Simulation summary

Crystal & Space group & System & Theory & Remark & Result & lab value \\
\hline
Ag$_{2}$CaSn & P4/mmm & - & HSE & - & elastic constant C33 75.13 GPa; elastic constant C44 24.63 GPa; Poisson's ratio (Hill average) 0.308; longitudinal speed of sound in a polycrystal 3.507 km/s; transverse speed of sound in a polycrystal 1.847 km/s; elastic Debye temperature 217.0 K & - \\
Ca$_{4}$ClIN$_{2}$ & P$\bar{6}$m2 & at 2 GPa & TPSSh & - & calculated band gap 3.08 eV & - \\
B5N3As2 & Amm2 & - & BEEF-vdW & - & density of states within about 0.4 eV of the Fermi level 0.131 states/eV per atom & - \\
Y2Ag2Te & P-6m2 & on the lattice of Y2Cu2Te & r²SCAN & - & density of states within about 0.2 eV of the Fermi level 0.497 states/eV per atom & - \\
magnesium sulfate & Pmn2$_{1}$ & - & HSE & doubtful: it includes the strain energy of another functional's geometry & formation energy -2.08 eV per atom & MgSO4 (phase not stated): formation enthalpy = -1278 kJ/mol (298 K) \\
ScZrGe2As2 & P4mm & - & HSE & - & lowest optical phonon at the zone centre (negative if imaginary) 70.22 cm⁻¹ & - \\
AuSr$_{4}$Zn & P4/mmm & - & rev-vdW-DF2 & - & density of states within about 0.2 eV of the Fermi level 1.335 states/eV per atom & - \\
InGaBP3 & Imm2 & - & GGA-PBEsol & - & shear modulus (Hill average) 52.33 GPa; Young's modulus (Hill average) 132.6 GPa; Poisson's ratio (Hill average) 0.267; Vickers hardness (empirical estimate) 7.902 GPa; longitudinal speed of sound in a polycrystal 6.168 km/s & - \\